{"compound": "cluster of 6 Mn atoms on Ir(111)", "system": "minimum-energy surface-parallel geometry", "method": "r2SCAN+rVV10", "r_min(Mn-Mn) within the cluster [Å]": 2.78, "nearest-neighbor distance to a surface Ir atom [Å]": 2.50, "Bader net charge on the supported cluster (positive = electron-deficient) [e]": 3.33, "Hirshfeld net spin population N↑ − N↓ of the cluster [μB]": 0.1, "cluster–support adhesion energy, E_adh (gas-phase cluster fixed in the adsorbed geometry as reference, positive for binding) [eV]": 18.04}